DFT results

B6 P1 (space group R-3m) / PBEsol / electron effective mass m* 0.37 m0
Ge1 Pb2 Te3 (space group P-3m1) / r²SCAN (remark: doubtful) / electron effective mass m* 0.13 m0
Br1 Cl3 Ge2 Y4 (space group Cm) / HSE06+D3(BJ) (remark: doubtful) / electron effective mass m* 0.27 m0
Br6 Ga2 Ra1 (space group R3) / MS1 / electron effective mass m* 1.43 m0
Hg1 O3 Sr2 (space group R-3m) / PBEsol (remark: doubtful: two programs disagree under PBEsol) / electron effective mass m* 0.90 m0
Lu2 O7 Si2 (space group Fd-3m) / PBEsol / electron effective mass m* 1.13 m0
H1 Ir1 S2 (space group P3m1) / PBEsol / electron effective mass m* 0.43 m0
Al3 As3 In2 Sb2 (space group Imm2) / vdW-DF-cx / electron effective mass m* 0.05 m0